{"compound": "Mo + Mo system (two neutral atoms in free space)", "system": "lowest-energy state found, ratio of the interatomic potential to the unscreened nuclear repulsion", "method": "scalar-relativistic r²SCAN", "remark": "not checked against measurements", "φ(r = 0.7 Å)": 0.0237, "φ(r = 0.8 Å)": 0.0162, "φ(r = 0.9 Å)": 0.0107, "φ(r = 1 Å)": 0.00701, "φ(r = 1.1 Å)": 0.00453, "φ(r = 1.2 Å)": 0.00286}
{"compound": "pair of neutral Ag and Ba atoms in vacuum", "system": "lowest-energy state found, ratio of the interatomic potential to the unscreened nuclear repulsion", "method": "scalar-relativistic r²SCAN", "remark": "not checked against measurements", "φ(r = 0.35 Å)": 0.0876, "φ(r = 0.4 Å)": 0.0698, "φ(r = 0.45 Å)": 0.0567, "φ(r = 0.5 Å)": 0.0465, "φ(r = 0.6 Å)": 0.0312, "φ(r = 0.7 Å)": 0.0213}
{"compound": "pair of neutral Cd and Sn atoms in vacuum", "system": "lowest-energy state found, ratio of the interatomic potential to the unscreened nuclear repulsion", "method": "scalar-relativistic r²SCAN", "remark": "not checked against measurements", "φ(r = 0.35 Å)": 0.0917, "φ(r = 0.4 Å)": 0.0726, "φ(r = 0.45 Å)": 0.0592, "φ(r = 0.5 Å)": 0.0491, "φ(r = 0.6 Å)": 0.0335, "φ(r = 0.7 Å)": 0.0225}
{"compound": "pair of neutral N and Hg atoms in vacuum", "system": "lowest-energy state found, ratio of the interatomic potential to the unscreened nuclear repulsion", "method": "scalar-relativistic r²SCAN", "remark": "not checked against measurements", "φ(r = 1.1 Å)": 0.00524, "φ(r = 1.2 Å)": 0.00352, "φ(r = 1.3 Å)": 0.00232, "φ(r = 1.4 Å)": 0.00151, "φ(r = 1.5 Å)": 0.000967, "φ(r = 1.6 Å)": 0.000625}
{"compound": "pair of neutral Br and Mo atoms in vacuum", "system": "lowest-energy state found, ratio of the interatomic potential to the unscreened nuclear repulsion", "method": "scalar-relativistic r²SCAN", "remark": "not checked against measurements", "φ(r = 0.7 Å)": 0.0232, "φ(r = 0.8 Å)": 0.0165, "φ(r = 0.9 Å)": 0.0120, "φ(r = 1 Å)": 0.00862, "φ(r = 1.1 Å)": 0.00616, "φ(r = 1.2 Å)": 0.00439}
{"compound": "pair of neutral Li and In atoms in vacuum", "system": "lowest-energy state found, ratio of the interatomic potential to the unscreened nuclear repulsion", "method": "scalar-relativistic r²SCAN", "remark": "not checked against measurements", "φ(r = 0.1 Å)": 0.465, "φ(r = 0.125 Å)": 0.401, "φ(r = 0.15 Å)": 0.350, "φ(r = 0.2 Å)": 0.277, "φ(r = 0.25 Å)": 0.223, "φ(r = 0.3 Å)": 0.179}
{"compound": "pair of neutral Sr and Pb atoms in vacuum", "system": "lowest-energy state found, ratio of the interatomic potential to the unscreened nuclear repulsion", "method": "scalar-relativistic r²SCAN", "remark": "not checked against measurements; lacks spin-orbit coupling, which matters here", "φ(r = 1.8 Å)": 0.000568, "φ(r = 2 Å)": 0.000305, "φ(r = 2.2 Å)": 0.000149, "φ(r = 2.4 Å)": 5.04e-05, "φ(r = 2.6 Å)": -2.74e-05, "φ(r = 2.8 Å)": -7.44e-05}
{"compound": "pair of neutral Zn and Mo atoms in vacuum", "system": "lowest-energy state found, ratio of the interatomic potential to the unscreened nuclear repulsion", "method": "scalar-relativistic r²SCAN", "remark": "not checked against measurements", "φ(r = 0.7 Å)": 0.0224, "φ(r = 0.8 Å)": 0.0150, "φ(r = 0.9 Å)": 0.0104, "φ(r = 1 Å)": 0.00734, "φ(r = 1.1 Å)": 0.00521, "φ(r = 1.2 Å)": 0.00371}
{"compound": "pair of neutral H and Kr atoms in vacuum", "system": "lowest-energy state found, ratio of the interatomic potential to the unscreened nuclear repulsion", "method": "scalar-relativistic r²SCAN", "remark": "not checked against measurements", "φ(r = 2 Å)": 0.00145, "φ(r = 2.2 Å)": 0.000796, "φ(r = 2.4 Å)": 0.000407, "φ(r = 2.6 Å)": 0.000180}
{"compound": "an isolated pair of neutral Na and Fe atoms", "system": "lowest electronic state found, the interaction energy over the bare nuclei's repulsion", "method": "scalar-relativistic r²SCAN", "remark": "not checked against measurements", "φ(r = 1 Å)": 0.0125, "φ(r = 1.1 Å)": 0.00871, "φ(r = 1.2 Å)": 0.00606, "φ(r = 1.3 Å)": 0.00432, "φ(r = 1.4 Å)": 0.00305, "φ(r = 1.5 Å)": 0.00213}
{"compound": "pair of neutral Ti and Y atoms in vacuum", "system": "lowest-energy state found, ratio of the interatomic potential to the unscreened nuclear repulsion", "method": "scalar-relativistic r²SCAN", "remark": "not checked against measurements; r2SCAN's free Ti atom has a configuration that isn't the lowest in CCSD(T)", "φ(r = 0.9 Å)": 0.0141, "φ(r = 1 Å)": 0.00995, "φ(r = 1.1 Å)": 0.00696, "φ(r = 1.2 Å)": 0.00487, "φ(r = 1.3 Å)": 0.00336, "φ(r = 1.4 Å)": 0.00226}
{"compound": "pair of neutral Cr and Kr atoms in vacuum", "system": "lowest-energy state found, ratio of the interatomic potential to the unscreened nuclear repulsion", "method": "scalar-relativistic r²SCAN", "remark": "not checked against measurements", "φ(r = 0.25 Å)": 0.182, "φ(r = 0.3 Å)": 0.144, "φ(r = 0.35 Å)": 0.115, "φ(r = 0.4 Å)": 0.0897, "φ(r = 0.45 Å)": 0.0711, "φ(r = 0.5 Å)": 0.0576}
{"compound": "pair of neutral Ca and Zn atoms in vacuum", "system": "lowest-energy state found, ratio of the interatomic potential to the unscreened nuclear repulsion", "method": "scalar-relativistic r²SCAN", "remark": "not checked against measurements", "φ(r = 0.5 Å)": 0.0646, "φ(r = 0.6 Å)": 0.0408, "φ(r = 0.7 Å)": 0.0271, "φ(r = 0.8 Å)": 0.0190, "φ(r = 0.9 Å)": 0.0137, "φ(r = 1 Å)": 0.0100}
{"compound": "an isolated pair of neutral Ba and Lu atoms", "system": "lowest electronic state found, the interaction energy over the bare nuclei's repulsion", "method": "scalar-relativistic r²SCAN", "remark": "not checked against measurements", "φ(r = 1.5 Å)": 0.00107, "φ(r = 1.6 Å)": 0.000785, "φ(r = 1.8 Å)": 0.000413, "φ(r = 2 Å)": 0.000210, "φ(r = 2.2 Å)": 9.67e-05, "φ(r = 2.4 Å)": 2.74e-05}
{"compound": "an isolated pair of neutral As and In atoms", "system": "lowest electronic state found, the interaction energy over the bare nuclei's repulsion", "method": "scalar-relativistic r²SCAN", "remark": "not checked against measurements", "φ(r = 0.3 Å)": 0.126, "φ(r = 0.35 Å)": 0.0993, "φ(r = 0.4 Å)": 0.0802, "φ(r = 0.45 Å)": 0.0639, "φ(r = 0.5 Å)": 0.0507, "φ(r = 0.6 Å)": 0.0336}
{"compound": "pair of neutral C and Mg atoms in vacuum", "system": "lowest-energy state found, ratio of the interatomic potential to the unscreened nuclear repulsion", "method": "scalar-relativistic r²SCAN", "remark": "not checked against measurements", "φ(r = 0.3 Å)": 0.234, "φ(r = 0.35 Å)": 0.192, "φ(r = 0.4 Å)": 0.158, "φ(r = 0.45 Å)": 0.129, "φ(r = 0.5 Å)": 0.106, "φ(r = 0.6 Å)": 0.0725}
{"compound": "an isolated pair of neutral Sc and Au atoms", "system": "lowest electronic state found, the interaction energy over the bare nuclei's repulsion", "method": "scalar-relativistic r²SCAN", "remark": "not checked against measurements", "φ(r = 0.3 Å)": 0.118, "φ(r = 0.35 Å)": 0.0921, "φ(r = 0.4 Å)": 0.0723, "φ(r = 0.45 Å)": 0.0574, "φ(r = 0.5 Å)": 0.0462, "φ(r = 0.6 Å)": 0.0310}
{"compound": "an isolated pair of neutral Li and Al atoms", "system": "lowest electronic state found, the interaction energy over the bare nuclei's repulsion", "method": "scalar-relativistic r²SCAN", "remark": "not checked against measurements", "φ(r = 0.6 Å)": 0.0946, "φ(r = 0.7 Å)": 0.0671, "φ(r = 0.8 Å)": 0.0486, "φ(r = 0.9 Å)": 0.0363, "φ(r = 1 Å)": 0.0280, "φ(r = 1.1 Å)": 0.0221}
{"compound": "pair of neutral Ne and Al atoms in vacuum", "system": "lowest-energy state found, ratio of the interatomic potential to the unscreened nuclear repulsion", "method": "scalar-relativistic r²SCAN", "remark": "not checked against measurements", "φ(r = 1.5 Å)": 0.00268, "φ(r = 1.6 Å)": 0.00202, "φ(r = 1.8 Å)": 0.00122, "φ(r = 2 Å)": 0.000766, "φ(r = 2.2 Å)": 0.000478, "φ(r = 2.4 Å)": 0.000285}
{"compound": "pair of neutral Mo and Pb atoms in vacuum", "system": "lowest-energy state found, ratio of the interatomic potential to the unscreened nuclear repulsion", "method": "scalar-relativistic r²SCAN", "remark": "not checked against measurements", "φ(r = 0.9 Å)": 0.00840, "φ(r = 1 Å)": 0.00591}
{"compound": "an isolated pair of neutral C and Cu atoms", "system": "lowest electronic state found, the interaction energy over the bare nuclei's repulsion", "method": "scalar-relativistic r²SCAN", "remark": "not checked against measurements", "φ(r = 1.5 Å)": -0.00119}
{"compound": "pair of neutral Rb and Pd atoms in vacuum", "system": "lowest-energy state found, ratio of the interatomic potential to the unscreened nuclear repulsion", "method": "scalar-relativistic r²SCAN", "remark": "not checked against measurements", "φ(r = 1.3 Å)": 0.00250, "φ(r = 1.4 Å)": 0.00169, "φ(r = 1.5 Å)": 0.00112, "φ(r = 1.6 Å)": 0.000712, "φ(r = 1.8 Å)": 0.000234, "φ(r = 2 Å)": 1.23e-05}
{"compound": "pair of neutral Cl and Ta atoms in vacuum", "system": "lowest-energy state found, ratio of the interatomic potential to the unscreened nuclear repulsion", "method": "scalar-relativistic r²SCAN", "remark": "not checked against measurements; lacks spin-orbit coupling, which matters here", "φ(r = 1.6 Å)": 0.000454, "φ(r = 1.8 Å)": -0.000138, "φ(r = 2 Å)": -0.000429}
{"compound": "pair of neutral Se and Br atoms in vacuum", "system": "lowest-energy state found, ratio of the interatomic potential to the unscreened nuclear repulsion", "method": "scalar-relativistic r²SCAN", "remark": "not checked against measurements", "φ(r = 2.2 Å)": -0.000331}
{"compound": "pair of neutral Li and Ca atoms in vacuum", "system": "lowest-energy state found, ratio of the interatomic potential to the unscreened nuclear repulsion", "method": "scalar-relativistic r²SCAN", "remark": "not checked against measurements", "φ(r = 0.3 Å)": 0.233, "φ(r = 0.35 Å)": 0.190, "φ(r = 0.4 Å)": 0.156, "φ(r = 0.45 Å)": 0.130, "φ(r = 0.5 Å)": 0.110, "φ(r = 0.6 Å)": 0.0821}
{"compound": "pair of neutral Mg and Mn atoms in vacuum", "system": "lowest-energy state found, ratio of the interatomic potential to the unscreened nuclear repulsion", "method": "scalar-relativistic r²SCAN", "remark": "not checked against measurements", "φ(r = 1 Å)": 0.0142, "φ(r = 1.1 Å)": 0.0101, "φ(r = 1.2 Å)": 0.00724, "φ(r = 1.3 Å)": 0.00528, "φ(r = 1.4 Å)": 0.00393, "φ(r = 1.5 Å)": 0.00300}
{"compound": "an isolated pair of neutral V and Ba atoms", "system": "lowest electronic state found, the interaction energy over the bare nuclei's repulsion", "method": "scalar-relativistic r²SCAN", "remark": "not checked against measurements", "φ(r = 0.3 Å)": 0.130, "φ(r = 0.35 Å)": 0.103, "φ(r = 0.4 Å)": 0.0828, "φ(r = 0.45 Å)": 0.0673, "φ(r = 0.5 Å)": 0.0541, "φ(r = 0.6 Å)": 0.0351}
{"compound": "pair of neutral He and Co atoms in vacuum", "system": "lowest-energy state found, ratio of the interatomic potential to the unscreened nuclear repulsion", "method": "scalar-relativistic r²SCAN", "remark": "not checked against measurements; r2SCAN's free Co atom has a configuration that isn't the lowest in CCSD(T)", "φ(r = 1.6 Å)": 0.00125, "φ(r = 1.8 Å)": 0.000820, "φ(r = 2 Å)": 0.000611, "φ(r = 2.2 Å)": 0.000444, "φ(r = 2.4 Å)": 0.000319, "φ(r = 2.6 Å)": 0.000222}
{"compound": "pair of neutral Ti and Te atoms in vacuum", "system": "lowest-energy state found, ratio of the interatomic potential to the unscreened nuclear repulsion", "method": "scalar-relativistic r²SCAN", "remark": "not checked against measurements", "φ(r = 0.25 Å)": 0.176, "φ(r = 0.3 Å)": 0.136, "φ(r = 0.35 Å)": 0.107, "φ(r = 0.4 Å)": 0.0859, "φ(r = 0.45 Å)": 0.0702, "φ(r = 0.5 Å)": 0.0580}
{"compound": "pair of neutral Si and K atoms in vacuum", "system": "lowest-energy state found, ratio of the interatomic potential to the unscreened nuclear repulsion", "method": "scalar-relativistic r²SCAN", "remark": "not checked against measurements", "φ(r = 1 Å)": 0.0215, "φ(r = 1.1 Å)": 0.0156, "φ(r = 1.2 Å)": 0.0113, "φ(r = 1.3 Å)": 0.00814, "φ(r = 1.4 Å)": 0.00593, "φ(r = 1.5 Å)": 0.00436}
{"compound": "pair of neutral Ca and As atoms in vacuum", "system": "lowest-energy state found, ratio of the interatomic potential to the unscreened nuclear repulsion", "method": "scalar-relativistic r²SCAN", "remark": "not checked against measurements", "φ(r = 1.8 Å)": 0.000640, "φ(r = 2 Å)": 0.000110, "φ(r = 2.2 Å)": -0.000161, "φ(r = 2.4 Å)": -0.000364}
{"compound": "pair of neutral Sr and Nb atoms in vacuum", "system": "lowest-energy state found, ratio of the interatomic potential to the unscreened nuclear repulsion", "method": "scalar-relativistic r²SCAN", "remark": "not checked against measurements", "φ(r = 0.7 Å)": 0.0240, "φ(r = 0.8 Å)": 0.0173, "φ(r = 0.9 Å)": 0.0125, "φ(r = 1 Å)": 0.00898, "φ(r = 1.1 Å)": 0.00646, "φ(r = 1.2 Å)": 0.00460}